{"compound": "MgIrZn2", "space_group": "Fm-3m", "method": "DFT (r2SCAN)", "⟨q_Bader⟩(Mg) [e]": 1.63, "⟨q_Bader⟩(Ir) [e]": -1.65, "⟨q_Bader⟩(Zn) [e]": 0.01}
{"compound": "Mn2Si2O7", "space_group": "C2/m", "method": "r2SCAN+U", "⟨q_Bader⟩(Mn) [e]": 1.90, "⟨q_Bader⟩(Si) [e]": 3.34, "⟨q_Bader⟩(O) [e]": -1.50}
{"compound": "Ni2RhPd", "space_group": "Pmmm", "method": "DFT (r2SCAN)", "⟨q_Bader⟩(Ni) [e]": 0.23, "⟨q_Bader⟩(Rh) [e]": -0.18, "⟨q_Bader⟩(Pd) [e]": -0.27}
{"compound": "Pr3Ag4Sn4", "space_group": "Immm", "method": "DFT (r2SCAN)", "⟨q_Bader⟩(Pr) [e]": 1.48, "⟨q_Bader⟩(Ag) [e]": -0.47, "⟨q_Bader⟩(Sn) [e]": -0.65}
{"compound": "KBa4As3O", "space_group": "I4/mcm", "method": "r2SCAN+rVV10", "⟨q_Bader⟩(K) [e]": 0.72, "⟨q_Bader⟩(Ba) [e]": 1.31, "⟨q_Bader⟩(As) [e]": -1.51, "⟨q_Bader⟩(O) [e]": -1.44}
{"compound": "C6H8Cl2O4Pb2", "space_group": "P21/c", "method": "r2SCAN+rVV10", "⟨q_Bader⟩(Pb) [e]": 1.46, "⟨q_Bader⟩(H) [e]": 0.03, "⟨q_Bader⟩(C) [e]": 0.56, "⟨q_Bader⟩(O) [e]": -1.28, "⟨q_Bader⟩(Cl) [e]": -0.70}
{"compound": "LiNiInF6", "space_group": "P42nm", "method": "r2SCAN+U", "⟨q_Bader⟩(Li) [e]": 0.92, "⟨q_Bader⟩(Ni) [e]": 1.51, "⟨q_Bader⟩(In) [e]": 2.21, "⟨q_Bader⟩(F) [e]": -0.77}
{"compound": "ScHf2As3", "space_group": "C2/m", "method": "DFT (r2SCAN)", "⟨q_Bader⟩(Sc) [e]": 1.60, "⟨q_Bader⟩(Hf) [e]": 1.67, "⟨q_Bader⟩(As) [e]": -1.65}
{"compound": "C7H3NO5W", "space_group": "P21/c", "method": "r2SCAN+rVV10", "⟨q_Bader⟩(W) [e]": 1.70, "⟨q_Bader⟩(C) [e]": 0.77, "⟨q_Bader⟩(O) [e]": -1.20, "⟨q_Bader⟩(N) [e]": -1.42, "⟨q_Bader⟩(H) [e]": 0.11}
{"compound": "HP3-SiS2", "method": "DFT (r2SCAN)", "⟨q_Bader⟩(Si) [e]": 2.67, "⟨q_Bader⟩(S) [e]": -1.33}
{"compound": "BaPbGa4O8", "space_group": "Imm2", "method": "DFT (r2SCAN)", "⟨q_Bader⟩(Ba) [e]": 1.67, "⟨q_Bader⟩(Pb) [e]": 1.45, "⟨q_Bader⟩(Ga) [e]": 1.91, "⟨q_Bader⟩(O) [e]": -1.34}
{"compound": "Ga4SnO8", "space_group": "C2/m", "method": "DFT (r2SCAN)", "⟨q_Bader⟩(Ga) [e]": 1.99, "⟨q_Bader⟩(Sn) [e]": 2.60, "⟨q_Bader⟩(O) [e]": -1.32}